TiMg4SiO8 (space group No. 11) | r2SCANh | calculated direct gap Eg^dir 6.09 eV | mass per unit volume 3.34 g/cm³ | energy relative to competing phases 50 meV atom⁻¹
TiO2 (space group P-3m1) | r2SCAN+rVV10 | calculated direct gap Eg^dir 3.07 eV; vs experiment: TiO2 (anatase, I41/amd): smallest direct gap 3.5 eV
CuRb2Sb (space group No. 63) | DFT-HSE06 | calculated direct gap Eg^dir 1.91 eV
Mn2CdCaO6 (space group No. 31) | DFT-HSE06 | calculated direct gap Eg^dir 2.12 eV